Simulation summary

formula	system	method	remark	result
unmodified nickel (111)	ordered monolayer of the carboxylic acid C12H25NO2 (R-COOH → RCOO* + ½ H2, R = 11-aminoundecyl), 5.5 molecules per nm², 2 per cell	BEEF-vdW on rev-vdW-DF2 geometries	not checked against measurements	SAM formation energy per molecule vs the unfunctionalized surface and gas-phase precursor (negative if exothermic) -1.23 eV; bare-surface work function Φ_0 5.28 eV
pristine MgO(100)	ordered monolayer of the amine C4H11N (R-NH2 → RNH2*, R = butyl), 4.55 molecules per nm², 2 per cell	BEEF-vdW on rev-vdW-DF2 geometries	not checked against measurements	SAM formation energy per molecule vs the unfunctionalized surface and gas-phase precursor (negative if exothermic) -0.65 eV
unmodified iridium (111)	ordered monolayer of the phosphonic acid C18H39O3P (R-PO(OH)2 → RPO3H* + ½ H2, R = octadecyl), 5.24 molecules per nm², 1 per cell	BEEF-vdW on rev-vdW-DF2 geometries	not checked against measurements; a thicker slab probably binds a little more strongly	SAM formation energy per molecule vs the unfunctionalized surface and gas-phase precursor (negative if exothermic) -1.94 eV
bare tetragonal SrTiO3(001), TiO2-ended	ordered monolayer of the sulfonic acid C4H10O3S (R-SO3H → RSO3* + H*, R = butyl, H* on a surface anion), 3.3 molecules per nm², 1 per cell	r2SCAN+rVV10 on rev-vdW-DF2 geometries	not checked against measurements	SAM formation energy per molecule vs the unfunctionalized surface and gas-phase precursor (negative if exothermic) -3.32 eV
unmodified aluminum (111)	ordered monolayer of the thiol C6HF5S (R-SH → RS* + ½ H2, R = pentafluorophenyl), 4.15 molecules per nm², 2 per cell	optB88-vdW on rev-vdW-DF2 geometries	not checked against measurements; a thicker slab binds a little more weakly	SAM formation energy per molecule vs the unfunctionalized surface and gas-phase precursor (negative if exothermic) -1.54 eV
uncoated wurtzite-phase ZnO (10-10)	ordered monolayer of the thiol C11H24S (R-SH → RS* + H*, R = undecyl, H* on a surface anion), 3.98 molecules per nm², 2 per cell	optB88-vdW on rev-vdW-DF2 geometries	not checked against measurements	SAM formation energy per molecule vs the unfunctionalized surface and gas-phase precursor (negative if exothermic) -3.11 eV
bare GaN(10-10)	ordered monolayer of the carboxylic acid C7HF5O2 (R-COOH → RCOO* + H*, R = pentafluorophenyl, H* on a surface anion), 2.43 molecules per nm², 2 per cell	BEEF-vdW on rev-vdW-DF2 geometries	not checked against measurements	SAM formation energy per molecule vs the unfunctionalized surface and gas-phase precursor (negative if exothermic) -3.46 eV
bare Re(0001)	ordered monolayer of the amine C10H6F17N (R-NH2 → RNH2*, R = 1H,1H,2H,2H-perfluorodecyl), 3.81 molecules per nm², 1 per cell	optB88-vdW on rev-vdW-DF2 geometries	not checked against measurements	SAM formation energy per molecule vs the unfunctionalized surface and gas-phase precursor (negative if exothermic) -2.17 eV
unmodified silver (111)	ordered monolayer of the amine C12H27N (R-NH2 → RNH2*, R = dodecyl), 5.56 molecules per nm², 2 per cell	BEEF-vdW on rev-vdW-DF2 geometries	not checked against measurements; not every molecule is bonded to the surface	SAM formation energy per molecule vs the unfunctionalized surface and gas-phase precursor (negative if exothermic) -1.04 eV
unmodified platinum (111)	ordered monolayer of the carboxylic acid C7H5F9O2 (R-COOH → RCOO* + ½ H2, R = 1H,1H,2H,2H-perfluorohexyl), 2.5 molecules per nm², 1 per cell	BEEF-vdW on rev-vdW-DF2 geometries	not checked against measurements	SAM formation energy per molecule vs the unfunctionalized surface and gas-phase precursor (negative if exothermic) -0.37 eV; bare-surface work function Φ_0 5.91 eV
pristine RuO2(110)	ordered monolayer of C6H6O (R-OH → RO* + H*, R = phenyl, H* on a surface anion), 3.4 molecules per nm², 2 per cell	optB88-vdW on rev-vdW-DF2 geometries	not checked against measurements; r2SCAN+rVV10's magnetism here may be an artefact; without spin, though the layer may be magnetic	SAM formation energy per molecule vs the unfunctionalized surface and gas-phase precursor (negative if exothermic) -2.28 eV
pristine TiN(100)	ordered monolayer of the carboxylic acid C12H25NO2 (R-COOH → RCOO* + ½ H2, R = 11-aminoundecyl), 3.2 molecules per nm², 2 per cell	BEEF-vdW on rev-vdW-DF2 geometries	not checked against measurements	SAM formation energy per molecule vs the unfunctionalized surface and gas-phase precursor (negative if exothermic) -2.83 eV; bare-surface work function Φ_0 3.14 eV
unmodified ruthenium (0001)	ordered monolayer of the phosphonic acid C18H39O3P (R-PO(OH)2 → RPO3H* + ½ H2, R = octadecyl), 3.97 molecules per nm², 1 per cell	optB88-vdW on rev-vdW-DF2 geometries	not checked against measurements	SAM formation energy per molecule vs the unfunctionalized surface and gas-phase precursor (negative if exothermic) -4.20 eV
bare Ta(110)	ordered monolayer of the phosphonic acid C2H7O3P (R-PO(OH)2 → RPO3H* + ½ H2, R = ethyl), 5.21 molecules per nm², 2 per cell	optB88-vdW on rev-vdW-DF2 geometries	not checked against measurements	SAM formation energy per molecule vs the unfunctionalized surface and gas-phase precursor (negative if exothermic) -3.20 eV
bare rutile GeO2(110)	ordered monolayer of the sulfonic acid C8H18O3S (R-SO3H → RSO3* + H*, R = octyl, H* on a surface anion), 4.2 molecules per nm², 3 per cell	rev-vdW-DF2	not checked against measurements; sensitive to the slab's thickness; not every molecule is bonded to the surface	SAM formation energy per molecule vs the unfunctionalized surface and gas-phase precursor (negative if exothermic) -2.38 eV; reaction energy per unit area relative to the uncoated surface and gas-phase molecules (negative = favorable) -10.0 eV/nm²
bare Rh(111)	ordered monolayer of the phosphonic acid C11H25O3P (R-PO(OH)2 → RPO3H* + ½ H2, R = undecyl), 4.6 molecules per nm², 2 per cell	optB88-vdW on rev-vdW-DF2 geometries	not checked against measurements	SAM formation energy per molecule vs the unfunctionalized surface and gas-phase precursor (negative if exothermic) -2.83 eV
pristine TiC(100)	ordered monolayer of the carboxylic acid C13H26O2 (R-COOH → RCOO* + ½ H2, R = dodecyl), 3.57 molecules per nm², 1 per cell	optB88-vdW on rev-vdW-DF2 geometries	not checked against measurements	SAM formation energy per molecule vs the unfunctionalized surface and gas-phase precursor (negative if exothermic) -2.53 eV
pristine RuAl(110)	ordered monolayer of the phosphonic acid C18H39O3P (R-PO(OH)2 → RPO3H* + ½ H2, R = octadecyl), 3.19 molecules per nm², 2 per cell	BEEF-vdW on rev-vdW-DF2 geometries	not checked against measurements; r2SCAN+rVV10's magnetism here may be an artefact	SAM formation energy per molecule vs the unfunctionalized surface and gas-phase precursor (negative if exothermic) -2.66 eV; bare-surface work function Φ_0 4.91 eV
pristine (110) surface of rutile SnO2	ordered monolayer of the phosphonic acid C6H7O3P (R-PO(OH)2 → RPO3H* + H*, R = phenyl, H* on a surface anion), 3.11 molecules per nm², 2 per cell	optB88-vdW on rev-vdW-DF2 geometries	not checked against measurements; sensitive to the slab's thickness; a proton has passed between the heads, so the equation gives their average form	SAM formation energy per molecule vs the unfunctionalized surface and gas-phase precursor (negative if exothermic) -3.75 eV
bare θ-TaN(0001), ending in Ta	ordered monolayer of the carboxylic acid C9H18O2 (R-COOH → RCOO* + ½ H2, R = octyl), 4.48 molecules per nm², 1 per cell	optB88-vdW on rev-vdW-DF2 geometries	not checked against measurements; the uncoated surface has a lower, rebuilt form; a carboxylate has bent over, and binds through its carbon too	SAM formation energy per molecule vs the unfunctionalized surface and gas-phase precursor (negative if exothermic) -4.02 eV
pristine NiAl(110)	ordered monolayer of the thiol C8H18S (R-SH → RS* + ½ H2, R = octyl), 3.46 molecules per nm², 2 per cell	rev-vdW-DF2	not checked against measurements	SAM formation energy per molecule vs the unfunctionalized surface and gas-phase precursor (negative if exothermic) -1.79 eV; reaction energy per unit area relative to the uncoated surface and gas-phase molecules (negative = favorable) -6.2 eV/nm²; bare-surface work function Φ_0 4.91 eV
pristine AlN(10-10)	ordered monolayer of the phosphonic acid C6H6F9O3P (R-PO(OH)2 → RPO3H* + H*, R = 1H,1H,2H,2H-perfluorohexyl, H* on a surface anion), 3.24 molecules per nm², 1 per cell	r2SCAN+rVV10 on rev-vdW-DF2 geometries	not checked against measurements; protons moved, so the layer isn't quite the equation's product	SAM formation energy per molecule vs the unfunctionalized surface and gas-phase precursor (negative if exothermic) -7.48 eV